Calculated properties

Al(acac) adsorbed on Al/Cu-terminated η2-CuAl(001) (axes b < c < a), acac: acetylacetonate by r²SCAN+rVV10//rev-vdW-DF2 (remark: the same calculation in rev-vdW-DF2 missed its lab check) -> E_f (vs. Al(s), CH4(g), H2O(g), H2(g)) 3.29 eV
reaction N2H4* → 2 NH2* on Rh(211) precovered with 1.7 hfac per nm², 1.78 nm² cell, hfac: hexafluoroacetylacetonate by rev-vdW-DF2 (remark: this method missed its lab check on clean surfaces' barriers; the layer has a lower arrangement that the search missed; the search may have missed a lower arrangement of the layer; any barrier to entering the layer is left out) -> transition-state energy relative to the gas-phase reactant -1.82 eV
the aqueous cleavage of the Si-Si bond of SiF3-Si(SiH3)2GeH3 (a cluster model of SiGe) by OH⁻, 3 further explicit waters, etchant at 1 mol/L, an alternative to the lowest path found, associative path by r²SCAN-D4/SMD//B3LYP-D4 (remark: this method missed its lab check; rough, as a constrained structure stands in for a saddle) -> activation free energy at 25 °C (largest rise from the reactants or any earlier minimum) 38.9 kJ mol⁻¹
clean Ru(0001), C atom (in C14H18Ru; bonded to H, 2 C and Ru; one of 4 alike) of reacted Ru(EtCp)2 (rearranged), adsorbed at an areal density of 0.99/nm² by r²SCAN+rVV10 (remark: other products may be lower) -> r(C-H) 1.08 angstrom, shortest C–C bond length 1.42 angstrom, maximum bond distance r_max(C–C) 1.43 angstrom, r(C-Ru) 2.28 angstrom, height h above the top non-H atom of the adsorbate-free slab 3.4 angstrom